Simulation summary

Calculations on an O atom (neighbours Ga at 1.87 Å (which has 3 O), In at 2.10 Å (5 O), Zn at 2.10 Å (5 O), Ga at 2.11 Å (5 O); 3.08 Å from the defect) at an O vacancy (charge +1; the missing O was bonded to 2 Ga and 1 Zn; nearest metals Ga at 1.7 Å, Zn at 1.9 Å, In at 2.8 Å, Ga at 2.8 Å and In at 3.4 Å) in amorphous InGaZnO4 with LAK on r2SCAN geometries (remark: a learned potential made the glass; this form is never the stable one in HSE06) yield a site-projected s spin magnetisation (PAW sphere) of 0.004 electrons and an α minus β p-electron population in the atom's PAW sphere of 0.058 electrons. Calculations on a Zn atom (neighbours O at 1.88, 1.89 and 1.89 Å; nearest metal In at 3.08 Å; 2.48 Å from the defect) at an O vacancy (charge +1; the missing O was bonded to 1 In and 3 Zn; nearest metals In at 2.0 Å, Zn at 2.4 Å, Zn at 2.5 Å, Zn at 2.7 Å and Zn at 3.7 Å) in amorphous In-Ga-Zn oxide (In:Ga:Zn = 5:1:6) with DFT (r2SCAN) (remark: a learned potential made the glass; this form is never the stable one in HSE06) yield a site-projected s spin magnetisation (PAW sphere) of -0.002 electrons, an α minus β p-electron population in the atom's PAW sphere of 0.002 electrons and an on-site d spin population (PAW sphere) of 0.009 electrons.